ScPtPdZn (I-4m2) by PET-OMAD-S (machine-learned potential) → ΔEf -0.9 eV/atom
Mg3Ir2PtIn3 (P-62m) by vdW-DF-C09 (remark: doubtful: it includes the strain energy of another functional's geometry) → ΔEf -0.3 eV/atom
V2WGe6 (C222) by DFT-PBEsol → ΔEf -0.2 eV/atom
NaAl2TaO6 (R-3) by DFT-r2SCAN (remark: doubtful: it includes the strain energy of another functional's geometry) → ΔEf -2.9 eV/atom
In3AlGa3P2As5 (Cm) by r2SCAN+D3(BJ)-ATM → ΔEf -0.4 eV/atom
Au6CuIn2 (P42/mnm) by BEEF-vdW (remark: doubtful: it includes the strain energy of another functional's geometry) → ΔEf -0.1 eV/atom
Ba2SrSi3O9 (R-3m) by DFT-r2SCAN → ΔEf -3.0 eV/atom
In2AlGa2As4Bi (C2221) by PET-OMat-S (machine-learned potential) → ΔEf -0.2 eV/atom
SrCaRu4Ga10 (C2/m) by DFT-PBEsol → ΔEf -0.3 eV/atom
Pt7Ag2 (P-31m) by DFT-r2SCAN → ΔEf 0.0 eV/atom
GdTe2 (P4/nmm) by DFT-PBEsol → ΔEf -1.3 eV/atom
Zr2FePtSbAs (Cc) by DFT-HSE06 → ΔEf -0.8 eV/atom